Crystal; Space group; Functional; u_rms(Zn) along a at 298 K [Å]; Root mean square displacement (RMSD) of Zn along the crystallographic b axis at 298 K [Å]; u_rms,∥c(Zn, 298 K) [Å]; u_rms(Co) along a at 298 K [Å]; Root mean square displacement (RMSD) of Co along the crystallographic b axis at 298 K [Å]; u_rms,∥c(Co, 298 K) [Å]
Co3ZnF8; C222; r²SCAN+U; 0.122; 0.097; 0.084; 0.107; 0.100; 0.084